First-principles data

PBE0-D3(BJ)//ωB97X-D3(BJ) run on dissociative attachment process e + CHFBr₂ → Br⁻ + CHFBr in the gas phase (remark: not checked against measurements) finished: Eth (thermochemical, 0 K) = -0.55 eV
DFT (r2SCAN) run on HfSi [Pnma, no. 62], Si on Hf's site paired with one Hf vacancy (remark: this method missed its lab check on diffusion in compounds; a lower path may exist) finished: a-axis diffusion barrier = 3.89 eV, Ea for diffusion ∥ a, including the formation energy, stoichiometric material at 300 °C = 9.36 eV, migration energy along the b axis = 2.81 eV, activation energy for diffusion along b (formation + migration), stoichiometric crystal at 300 °C = 8.29 eV, migration energy along b, referenced to the lowest-energy metastable state on the migration path = 2.73 eV, migration barrier along c = 3.05 eV
r2SCAN+rVV10 run on one Ga atom adsorbed on free-standing monolayer h-BN with a six-atom (one-ring) hole whose 6 rim atoms are each capped by one H, where it lands, in a periodic sheet of 72 atoms finished: HOMO energy relative to the vacuum level on the atom's side = -3.57 eV, energy of the lowest unoccupied state referenced to the atom-side vacuum level = -2.16 eV
r2SCAN on HSE06 geometries run on sinoite (Si₂N₂O), O vacancy paired with a Si vacancy, charge -1, spin 1/2, about C1 symmetry, nucleus: N with 2 Si at 1.63 Å, 2.98 Å from the atom with the most spin (remark: in a test radical the isotropic part was over 25% off the all-electron value) finished: isotropic hyperfine parameter A_iso of ¹⁴N = 22.0 MHz, dipolar hyperfine coupling T of ¹⁴N (A∥ = A_iso + 2T) = 4.03 MHz
hybrid DFT (HSE06) run on α-quartz SiO₂, K in an interstitial position, net spin 1 μB at charge 0 and 0 μB at charge -1, in a metastable form at charge 0 (remark: one charge is never the lowest (negative U); such values missed their lab check) finished: relaxation energy in charge state 0, from the equilibrium geometry of charge state -1 = 2.51 eV, Huang–Rhys factor on the q = 0 potential energy surface, starting from the q = -1 structure = 97, energy of the effective phonon mode at charge 0, 1D configuration coordinate for the 0/-1 transition = 23 meV, relaxation energy in charge state -1, from the equilibrium geometry of charge state 0 = 1.91 eV, Huang–Rhys factor on the q = -1 potential energy surface, starting from the q = 0 structure = 60, energy of the effective phonon mode at charge -1, 1D configuration coordinate for the 0/-1 transition = 27 meV
rev-vdW-DF2 run on substitutional S at the Sc site 0.2 Å below the Al/Sc-terminated Al₃Sc(111) surface, S relaxes off the site (remark: this method missed its lab check on pure metals) finished: energy to replace one scandium atom with sulfur, using gaseous H₂S minus H₂ as the source and solid scandium as the sink = 0.58 eV, ΔE_seg (this site minus the equivalent site at 4.9 Å depth) = -1.68 eV
LAK on r2SCAN geometries run on amorphous oxide of Ga and Zn in the atomic ratio 5:1, O atom (neighbours Ga at 1.90 Å (which has 3 O), Ga at 1.91 Å (5 O), Ga at 1.97 Å (5 O); 3.41 Å from the defect) at an O vacancy (charge +1; the missing O was bonded to 3 Ga; nearest metals Ga at 1.9 Å, Ga at 2.1 Å, Ga at 2.4 Å, Ga at 2.4 Å and Ga at 3.2 Å) (remark: a learned potential made the glass; this form is never the stable one in HSE06) finished: Ns↑ − Ns↓ in the atom's PAW sphere = 0.007 electrons, p-orbital spin population in the atom's PAW sphere = 0.060 electrons
r2SCAN+rVV10//rev-vdW-DF2 run on dissociation of adsorbed SiFI₂ into SiI₂* and F* on Si-terminated NbSi₂(10-12) (remark: the same calculation in rev-vdW-DF2 missed its lab check) finished: barrier height from the adsorbed reactant to the transition state = 0.65 eV